First-principles data

When Au substituting for Pd (site 2 of 2) in NaPd3Ge2 [Imma] (1 in 18) is calculated with SevenNet-0 (machine-learned potential), the substitution energy is 0.78 eV.
When Ta2Mo(100) [C2/m] (4.0-Å-thick slab) is calculated with r2SCAN, the surface energy is 3.10 J/m².
We ran PBEsol on MoSn2O6(001) [P4_2/mnm] (4.9-Å-thick slab) and found that its net moment is 0.00 μB per atom.
We ran HSE06 on a neutral P vacancy (site 5 of 5) in Ga5AlP5As [P1] (24-atom cell) and found that its calculated gap between filled and empty levels is 0.000 eV.